Calculated properties

r²SCAN run on orthorhombic PbZrO3, point defect Ag_Zr finished: nearest-neighbour Ag–O distance, charge state -3 = 2.20 Å, Ag off-site displacement, q = -3 = 0.64 Å